Calculated properties

| Compound | Space group | System | Method | Calculated E<sub>g</sub> [eV] |
|---|---|---|---|---|
| Hf4 S2 Se10 Ti1 Zr1 | P1, No. 1 | - | HSE06+D3 | 0.9 |
| CaMg5Sn6 | - | (010) film, about 14 Å thick ({110} on the underlying tetragonal axes) | DFT-HSE06 | 0.0 |
| Hf3 Pd5 | P4/mmm, No. 123 | (110) surface, 12.0 Å thick film | DFT-HSE06 | 0.0 |
| Ge3 Y2 Zn6 | P-62m, No. 189 | (10-10) surface, 19.4 Å thick film | DFT-HSE06 | 0.0 |